DFT results

compound, case, method, remark, Φn (P pointing away from the interface) [eV], electron SBH at the interface on the head side of the polarization vector [eV], Φp (P pointing away from the interface) [eV], p-type Schottky barrier with polarisation pointing towards the interface [eV]
(001)-oriented LaNiO3/P4mm-KNbO3/LaNiO3 heterostructure with NiO2-terminated electrodes under short-circuit boundary conditions, "film: 17 cation layers, termination: KO, electrodes: LaNiO3 (cubic perovskite) strained to the film, model: abrupt single-domain", PBEsol on r2SCAN+rVV10 geometries, "the same calculation in HSE06 missed its lab check; sensitive to spin; carriers spilled into the film in r2SCAN+rVV10, so barriers and fields reflect a pinned band edge, not the interface", 1.71, 1.11, -0.16, 0.44
metal-ferroelectric-metal stack of (001)-oriented P4mm PbTiO3 and Pt(001) electrodes at zero bias, "abrupt interfaces, fcc Pt metal strained to match a single-domain, TiO2-terminated film of 17 cation planes, biaxial film strain -1%", HSE06 band edges on the r2SCAN+rVV10 line-up, this method missed its lab check, 1.51, 1.47, 1.45, 1.50